Formula; Space group; System; Functional; Remark; O 1s core-level shift relative to the same site in the perfect crystal [eV]; O 1s core-level binding energy shift relative to the average over O sites in the perfect crystal [eV]; Initial-state contribution to the O 1s core-level shift relative to the same site in the perfect crystal [eV]; Screening contribution to the O 1s binding-energy shift with respect to the corresponding site in the pristine crystal [eV]
indium gallium zinc oxide; P2/m, no. 10; fluorine–magnesium complex (F(i)–Mg(Zn)), Ga and Zn ordered in rows, charge -1, atom: O with 2 Ga at 1.81 to 2.02 Å, 1 Mg at 2.06 Å, 1 Zn at 2.09 Å and 1 F at 2.37 Å, 2.1 Å from the defect; r2SCAN ΔSCF; such values missed their lab check; -0.80; -0.72; -1.02; 0.22